Simulation summary

At the rev-vdW-DF2+SOC level, CrCo5 (P4/mmm) shows a computed band gap of 0.0 eV.
According to HSE06, Pb<sub>3</sub>ZnIr<sub>4</sub>Ca<sub>2</sub> (P-4m2) has a computed band gap of 0.0 eV.
At the r2SCAN level, Sn<sub>2</sub>Nb<sub>2</sub>S<sub>7</sub>Se (P3m1) shows a computed band gap of 0.0 eV.
At the PBEsol level, WYF<sub>6</sub> (Fm-3m) (+1% biaxial strain in the (001) plane) shows a computed band gap of 0.0 eV.
According to PBEsol, Hf6Sn2As (P-62m) has a computed band gap of 0.0 eV.
According to BLYP, CrFe3 (R-3m) (remark: doubtful) has a computed band gap of 0.0 eV.
According to HSE06, Al<sub>4</sub>Co<sub>2</sub>RhRu (I4/mmm) (+1.5% biaxial strain in the (001) plane) has a computed band gap of 0.0 eV.
At the GW (G₀W₀@HSE06) level, Al<sub>3</sub>Ga<sub>3</sub>In<sub>2</sub>P<sub>8</sub> (P3m1) shows a computed band gap of 2.1 eV.
At the HSE06 level, Sn<sub>3</sub>MoS<sub>6</sub>Se<sub>2</sub> (Pm) shows a computed band gap of 0.0 eV.
At the HISS level, C<sub>7</sub>H<sub>6</sub>N<sub>2</sub>O<sub>8</sub> (C2) shows a computed band gap of 3.8 eV.
At the HSE06 level, TaTiPtSe6 (Cm) shows a computed band gap of 0.0 eV.
According to HSE06+D3(BJ), NbSn2PtSe8 (P2/m) (on the lattice of NbSn2PtS8) has a computed band gap of 0.0 eV.
At the HSE06+D3(BJ) level, LaHBrI (P3m1) (on the lattice of LuHBrI) shows a computed band gap of 3.2 eV.
According to AM05, NiTiSi<sub>2</sub> (P4/mmm) has a computed band gap of 0.0 eV.
At the r2SCAN-L level, V4MnMo3 (Im-3m) shows a computed band gap of 0.0 eV.
According to HISS, Ti8AgPdZn2 (I4/mmm) has a computed band gap of 0.0 eV.
At the PBEsol level, Ga6P4SbAs (C222) shows a computed band gap of 0.7 eV.
At the HSE06 level, MnPdNi4 (F-43m) (spins tetrahedral) shows a computed band gap of 0.0 eV.
At the HISS level, WCrZr<sub>10</sub> (P-1) shows a computed band gap of 0.0 eV.
At the TASK level, NbTi2Te6 (C2/m) shows a computed band gap of 0.0 eV.
At the WC level, BiYO<sub>4</sub> (I4<sub>1</sub>/amd) shows a computed band gap of 0.9 eV.
At the HSE06 level, Rh<sub>2</sub>V<sub>5</sub>Ta (P-4m2) (-2% biaxial strain in the (001) plane) shows a computed band gap of 0.0 eV.
At the HSE06 level, AuCuK<sub>2</sub>Cl<sub>6</sub> (I4/mmm) shows a computed band gap of 0.6 eV.
At the r2SCAN level, RuTiSi (Pnma) (+2% uniaxial strain along [010]) shows a computed band gap of 0.0 eV.